reaction MoCp(CO)2(NO)(g) + 1/6 (CH3)3CNH2(g) → Mo(s) + 1/6 CH3C(CH2)CH3(g) + 11/8 CH2CHCCH(g) + 3/2 CO2(g) + 7/12 N2(g) | rev-vdW-DF2 (remark: this method missed its lab check, putting depositions too far uphill) | reaction energy from total electronic energies 1.79 eV | reaction free energy at 200 °C with each gas at 1 bar -0.23 eV | reaction free energy at 300 °C with each gas at 1 bar -0.62 eV | reaction free energy at 400 °C with each gas at 1 bar -1.00 eV
beta-silicon nitride, La_i diffusion, path: the lowest for long-range travel along one line, charge +3 | r2SCAN (remark: not checked against measurements) | migration energy ΔEm 0.27 eV | pressure derivative of the migration barrier, dE_m/dP -0.3 Å3 | biaxial strain sensitivity of the activation energy for migration, (001) plane, tension positive -19 meV/% | dE_m/dε (uniaxial stress ∥ [100], tensile ε > 0) -6 meV/%
the reaction RhO(acac)* → RhO* + acac* on Rh(111), acac: acetylacetonate | r2SCAN+rVV10//rev-vdW-DF2 (remark: this method puts whole depositions too far uphill; the slab's lower magnetic state isn't used) | ΔE of reaction with adsorbates at infinite separation 0.69 eV
T-phase (P42/nmc) Hf0.5Zr0.5O2 (001) film with 6 layers of metal ions and vacuum on both sides, indexing cell 3.6 × 3.6 × 5.2 Å, alternate-plane Hf/Zr order, substitution per face: 2 × (2 F for one O) per 26 Å² | one-shot HSE06 on r2SCAN+rVV10 orbitals and geometries (remark: not checked against measurements) | relative energy of the parent bulk polymorph, referenced to bulk monoclinic P21/c 125.5 meV per cation
CH4 on the Si(100)-(2×1):H surface, one H on every dimer atom, non-dissociative adsorption, θ = 0.85 nm⁻² | RPA+rSE@PBEsol//r2SCAN+rVV10 (remark: not checked against measurements) | Ead (negative values indicate attraction to the surface) -0.12 eV
bare rutile TiO2(110), etch step *TiBr + HBr(g) → *TiBr-Br + H (on 1 O) (HBr splitting its H-Br bond; once the site has reacted with 1 HBr), 1.15 nm² cell | ωB97M-V//r2SCAN+rVV10 (remark: not checked against measurements; other bonds change too; sensitive to the slab's thickness; the product isn't quite the equation's) | ΔE from the separated reactants to the product -0.49 eV
bixbyite In2O3 (Ia-3), Co on In's site, charge 0, spin 2, on the In site with 6 O at a mean 2.18 Å, about S6 symmetry, nucleus: Co with 6 O at 2.06 to 2.08 Å, part of the defect and with the most spin | HSE06 (remark: not checked against measurements) | ⁵⁹Co NQCC -191 MHz | EFG asymmetry parameter η 0.00
the gas-phase dissociative electron attachment e⁻ + Zr(MeCp)(OMe) → Zr(OMe) + MeCp⁻ | r2SCAN-D4//ωB97X-D3(BJ) (remark: not checked against measurements) | thermochemical threshold at 0 K 2.97 eV
tungstenite (tungsten disulfide) (P63/mmc, No. 194), Sr replacing W, Δμi = 0 for all elements, relative to the elemental phases | HSE06 (remark: not converged with the cell's size; a hybrid suits this metal reservoir poorly; not checked against measurements) | ΔEf(q = 0) with the Fermi energy at the VBM 4.70 eV
a-InGaZnO (In:Ga:Zn = 4:1:1), O atom (bonded to 3 In at 2.05 to 2.18 Å), quenched structure 3, no defects | LAK on r2SCAN geometries (remark: such values missed their lab check; a learned potential made the glass) | C_Q (e²qQ/h) of ¹⁷O 3.12 MHz
an adlayer of chd on Ir(111), 1.03 nm² cell, chd: 1,3-cyclohexadiene | r2SCAN+rVV10//rev-vdW-DF2 (remark: not checked against measurements) | mean adsorption energy (per adsorbate, negative for favorable adsorption) at a surface density of 1.0 nm⁻² -2.97 eV | mean adsorption energy (per adsorbate, negative for favorable adsorption) at a surface density of 1.9 nm⁻² -2.76 eV | mean adsorption energy (per adsorbate, negative for favorable adsorption) at a surface density of 2.9 nm⁻² -2.59 eV
gaseous SO2Br, name: bromodioxosulfur | ωB97M-V//ωB97X-D3(BJ) | O 2p component of the MO emptied upon vertical ionization 35 % | Br 4p component of the MO emptied upon vertical ionization 32 % | S 3p component of the MO emptied upon vertical ionization 15 % | S 3s component of the MO emptied upon vertical ionization 13 % | ionized-orbital character not attributable to occupied free-atom shells (vertical ionization) 5 % | r_rms of the orbital vacated on vertical ionisation 1.8 angstrom
gas-phase reaction W(OMe)6 → W(OMe)5 + OMe | ωB97M-V//PBE0-D3(BJ) (remark: not checked against measurements) | enthalpy of bond dissociation at 298 K 305.4 kJ/mol | ΔGr at 298 K and 1 bar 245 kJ/mol | ΔGr at 500 K and 1 bar 205 kJ/mol | ΔGr at 700 K and 1 bar 165 kJ/mol
gas-phase reaction of IrCl(CO)3 with Si2H6 giving the oxidative-addition product Ir(SiH3)2Cl(CO)3 | ωB97X-D3(BJ) | cleaved Si-Si bond distance in the product 3.32 angstrom | product-state Si–Si bond order from Mayer analysis (bond broken in the reaction) 0.07 | Ir-Si distance (shorter new bond in the product) 2.39 Å | Ir-Si Mayer bond order (shorter new bond in the product) 0.77 | Ir-Si distance (longer new bond in the product) 2.43 Å | Ir-Si Mayer bond order (longer new bond in the product) 0.67
the gas-phase dissociation WO2Br → WO2 + Br | ωB97M-V//ωB97X-D3(BJ) (remark: not checked against measurements; spin-contaminated) | energy required to break the bond at T = 0 K 4.12 eV
EtCp adsorbed on Al/Ni-terminated NiAl(110) | rev-vdW-DF2 | net adsorbate charge (Bader partitioning of the electron density) -0.91 e | ΔΦ upon adsorption (1 adsorbate per 0.94 nm²) -0.90 eV | highest adsorbate normal-mode frequency (harmonic approximation) 3081 cm⁻¹
a vacancy of Se in free-standing monolayer 1T-PtSe2 | rev-vdW-DF2 | most stable charge state for EF at midgap 0.00 e
SiO2/Si0.5Ge0.5(001) with the substrate at its relaxed lattice constant, Ge atom (bonded to 2 Si at 2.40 to 2.43 Å and 2 Ge at 2.44 to 2.47 Å; 1.9 Å into the Si0.5Ge0.5 from the interface) in a stack | PBEsol ΔSCF on HSE06 geometries (remark: atoms' shifts narrowly missed their lab check; one small model of the interface; the alloy is an ordered stand-in) | Ge 2p binding energy shift relative to the average inside the Si0.5Ge0.5 layer 0.00 eV | initial-state (IS) term of the Ge 2p core-level shift (CLS) with the mean line inside the Si0.5Ge0.5 set to zero -0.06 eV | final-state part of the Ge 2p CLS (vs. Si0.5Ge0.5 interior mean) 0.06 eV
α-cristobalite SiO2(101) with 4.9 single silanols per nm², Hf atom (in C2H7HfO2S; bonded to 2 O and S, and to 2 O of the surface) of the adsorbed product of the step O-Hf(OMe)3* + H2S → O-Hf(OMe)2(SH)* + MeOH (earlier: Hf(OMe)4 monomer binds at O-H and loses OMe as MeOH), coverage 0.61 per nm² | PBEsol ΔSCF on r2SCAN+rVV10 geometries (remark: not checked against measurements; the product may have lower forms; less sure for a transition metal in a compound) | core-level Hf 4f7/2 binding-energy shift (relative to Hf bonded to 4 O in gaseous Hf(OMe)4) 0.64 eV
gas-phase DEA channel InCl2(OH2) + e⁻ → InCl2⁻ + H2O | ωB97M-V//ωB97X-D3(BJ) (remark: not checked against measurements) | thermochemical threshold at 0 K -2.67 eV
monoclinic hafnium oxide (P21/c, No. 14), Sr replacing Hf, overall spin moment 1 μB when the defect charge is +1, 0 μB when it is 0, metastable arrangement when it is 0 | HISS (remark: the host also self-traps holes; such barriers missed their lab check, and real ones can be far lower) | hole capture barrier Eb (classical, CCD, initial charge state q = 0) 0.01 eV | Marcus barrier for hole capture in charge state 0 0.02 eV
Cu self-adatom on Cu(111) in the presence of 0.25 ML Cl | r2SCAN+rVV10 (remark: not checked against measurements; the added element's arrangement is assumed) | adatom migration barrier for hopping in the most favourable direction 0.254 eV
a-InGaZnO (In:Ga:Zn = 5:1:3), In atom (bonded to 5 O; 3.27 Å from the defect) at interstitial H (charge +1; as a hydroxyl; nearest metals Zn at 2.6 Å, In at 2.8 Å, Zn at 2.8 Å, In at 2.9 Å and Ga at 3.0 Å) | r2SCAN (remark: not checked against measurements; a learned potential made the glass; includes a lasting rearrangement of the glass; without the cell's charged background, about 0.2 eV higher per unit of positive charge; with the core hole its sign may differ) | In 1s binding energy shift without final-state effects, relative to the In average in the defect-free film -0.14 eV | initial-state ΔBE(In 1s) vs. the same atom without the defect 0.09 eV
D022 titanium trialuminide, r2SCAN lattice parameters and atomic positions | LAK | specific Sharvin conductance, (001) plane 0.501 ×10¹⁵ S/m² | specific Sharvin conductance, (100) plane 0.550 ×10¹⁵ S/m² | specific Sharvin conductance, (110) plane 0.495 ×10¹⁵ S/m² | specific Sharvin conductance, (101) plane 0.546 ×10¹⁵ S/m² | specific Sharvin conductance, (111) plane 0.505 ×10¹⁵ S/m²
reaction Pt(CH3)* + H* → Pt* + CH4* on Pt(111) | r2SCAN+rVV10//rev-vdW-DF2 (remark: the same calculation in rev-vdW-DF2 missed its lab check; the saddle is only one stage's, and another may be higher; DFT didn't follow the whole path) | transition-state energy relative to the separately adsorbed reactants 0.62 eV
the gas-phase ion-pair formation e⁻ + EtCOMe → CH3C(O)CH2⁺ (rearranged) + CH3⁻ + e⁻, parent molecule: 2-butanone | PBE0-D3(BJ)//ωB97X-D3(BJ) (remark: not checked against measurements) | thermochemical threshold at 0 K 10.43 eV
the gas-phase reaction MnBr3 → MnBr2 + Br | a collision-limit estimate on ωB97M(2)//PBE0-D3(BJ) (remark: not checked against measurements) | upper limit of log10 k∞ (k∞ in s⁻¹) at 200 °C 2.4 | upper limit of log10 k∞ (k∞ in s⁻¹) at 300 °C 4.7 | upper limit of log10 k∞ (k∞ in s⁻¹) at 400 °C 6.2
vacant Si site on the Si-terminated (10-12) facet of NbSi2 in the C40 structure, non-reconstructed surface, lowest-γ termination | RPBE (remark: the same calculation in r2SCAN missed its lab check on pure metals' adatoms; a lower path may exist; uses lower magnetic states in which it wasn't relaxed; this ideal face wouldn't be stable in equilibrium) | activation energy for migration along [010] 0.31 eV | Q∥ (E_f + Em) for diffusion parallel to [010], stoichiometric crystal at 300 °C 1.01 eV | hopping barrier across [010] 1.21 eV | activation energy for diffusion perpendicular to [010] (formation + migration), stoichiometric crystal at 300 °C 1.91 eV
calcium monosilicide (Cmcm, No. 63), Si–vacancy pair on the Ca sublattice | r2SCAN (remark: not checked against measurements; a lower path may exist; uses lower magnetic states in which it wasn't relaxed) | migration volume along b 3.0 Å3 | Vineyard attempt frequency along b 7.0 THz | unstable-mode frequency (magnitude) at the saddle point for diffusion along the b axis 2.8 THz
a vacancy of W in free-standing monolayer WSe2 (2H) under 4% biaxial tension | r2SCAN+rVV10 (remark: such values missed their lab check) | transition level ε(-/2-) measured from the VBM 1.52 eV | transition level ε(-/2-) measured down from the CBM -0.41 eV | ε(-1/-2) vs. vacuum -3.88 eV
clean Ge(111)-2×2 with adatoms, reaction AsH3(g) → AsH2* + H* (dissociative adsorption; AsH2 goes to the Ge adatom and H to the Ge rest atom) at an adatom and the nearest rest atom (bare Ge and bare Ge), 1.66 nm² cell | transition-state theory on r2SCAN+rVV10 (remark: this method missed its lab check on barriers) | log10 of the number of barrier crossings per second per free site from the gas at 1 Torr, 300 °C 1.8 | log10 of the number of barrier crossings per second per free site from the gas at 1 Torr, 400 °C 1.9 | log10 of the number of barrier crossings per second per free site from the gas at 1 Torr, 500 °C 2.0 | log10 of the surface reaction rate constant in s⁻¹, starting from the adsorbed state, at 300 °C 8.8 | log10 of the surface reaction rate constant in s⁻¹, starting from the adsorbed state, at 400 °C 9.1 | log10 of the surface reaction rate constant in s⁻¹, starting from the adsorbed state, at 500 °C 9.4
amorphous WO3 with an OH density of 4.1 nm⁻², as a model of native W oxide, reaction HfCp2Me2 → Hf(C5H5)2Me* + Me* (HfCp2Me2 = bis(cyclopentadienyl)dimethylhafnium), 1.46 nm² supercell | r2SCAN+rVV10 (remark: one patch of a glass that a learned potential made) | partial charge of the reacting W atom at the transition state from Bader analysis 3.01 e | partial charge of the reacting O atom at the transition state from Bader analysis -1.00 e | partial charge of the reacting Hf atom at the transition state from Bader analysis 2.21 e | partial charge of the reacting C atom at the transition state from Bader analysis -0.48 e